{"compound": "monoclinic ordered Hf0.5Zr0.5O2", "space_group": "No. 7", "method": "revPBE0", "theoretical band gap Eg [eV]": 6.38}
{"compound": "trigonal Ga3Cu2", "space_group": "No. 164", "system": "uniaxial strain ∥ [0001]: +2.25%, transverse dimensions constant", "method": "AM05", "theoretical band gap Eg [eV]": 0.00}